Formula & Symmetry & Functional & HSE06-calculated average altermagnetic (AM) splitting of opposite-spin bands [eV] \\
\hline
FeO$_2$H & Pnnm & a study of an altermagnet's splitting in HSE06 (with r²SCAN's k-mesh correction) & 0.100 \\